First-principles data

crystal & symmetry & system & theory & remark & net magnetization [μB per atom] & experiment \\
\hline
monoclinic La2 Li1 O6 Ru1 & No. 14 & - & optB88-vdW & not the ground state & 0.30 & - \\
trigonal As1 Mn1 O6 P1 & No. 149 & - & PBEsol & - & 0.56 & - \\
orthorhombic Fe1 Mn1 Ni5 Pd1 & No. 38 & - & PW91 & - & 1.22 & - \\
tetragonal As1 Ce1 S1 & No. 129 & - & PBEsol & - & 0.21 & - \\
Cl6 Co1 Cr1 & - & 2D sheet & LDA & - & 0.38 & - \\
Ru & - & (0001) film, about 8 Å thick, with Fe for the outermost Ru & vdW-DF & - & 1.17 & - \\
CsCl-type HfCo & - & - & PBEsol & not the ground state; doubtful & 0.41 & - \\
monoclinic Ni3 Pd2(100) & No. 12 & t$_{film}$ = 3.7 Å & r2SCAN & - & 0.72 & - \\
monoclinic Cl6 Cr1 Ti1 & No. 5 & 2D sheet, 1-layer-thick film & rev-vdW-DF2 & - & 0.50 & - \\
Fe3Ni & Fm-3m & - & r2SCAN & - & 2.34 & - \\
B4 Fe2 Mo1 & - & (001) slab, roughly 12 angstroms thick & PBE & - & 0.32 & - \\
orthorhombic Co1 Rh1(100) & No. 59 & t$_{film}$ = 6.5 Å & LDA & - & 0.97 & - \\
cubic Ba1 O6 Sb1 Sr1 V1 & No. 216 & - & PBEsol & - & 0.20 & - \\
orthorhombic Ru1 Si3 W2 Zr3 & No. 38 & - & PBE & - & 0.01 & - \\
orthorhombic Fe3 Ge2 Mo2 W1 & No. 25 & - & PBEsol & - & 0.75 & - \\
Ce2O3 & P-3m1 & - & revPBE & - & 0.40 & - \\
tetragonal As2 Ca1 Co2 & No. 139 & - & r2SCAN & - & 0.32 & - \\
rhombohedral Al1 Ga2 O6 Ti1 & No. 146 & - & PBEsol & - & 0.10 & - \\
orthorhombic Fe5 Ni1(010) & No. 65 & t$_{film}$ = 5.9 Å & PBEsol & - & 2.27 & - \\
orthorhombic B2 Co1 Fe1 Ni2 & No. 42 & - & r2SCAN & - & 0.69 & - \\
monoclinic Cr1 N4 Ti3(010) & No. 12 & t$_{film}$ = 7.4 Å & r2SCAN & - & 0.32 & - \\
CdCl2-type CoCl2 & R-3m & sheet, 2 layers & LDA (VWN)+U & - & 1.00 & - \\
tetragonal Fe1 Nb1 Zn2(110) & No. 123 & t$_{film}$ = 7.7 Å & BLYP & - & 0.60 & - \\
TiNiSi-type MnCoSi(010) & - & t$_{film}$ = 3.6 Å & LDA & - & 1.39 & - \\
beta-H$_{2}$NiO$_{2}$ & - & - & r2SCAN & - & 0.40 & - \\
rhombohedral Fe6 Ge4 Li1 & No. 166 & - & PBEsol & not the ground state & 0.84 & - \\
cubic cobalt(111) & No. 225 & t$_{film}$ = 10.0 Å & PBEsol & - & 1.63 & - \\
tetragonal Cr1 N5 Nb4(110) & No. 139 & t$_{film}$ = 8.6 Å & vdW-DF-cx & not the ground state & 0.26 & - \\
awaruite (Ni$_{3}$Fe) & - & - & PBE & - & 1.18 & saturation moment per atom = 1.2 μB (Cu3Au type, 0 K, ordered state) \\
trigonal vanadium diselenide & No. 164 & - & r2SCAN & - & 0.34 & - \\
orthorhombic B2 Co1 Fe1 & No. 38 & - & r2SCAN+rVV10 & - & 0.28 & - \\
Cr3Fe2 & C2/m & (100) surface, 11.4 Å film & LDA & doubtful & 0.44 & - \\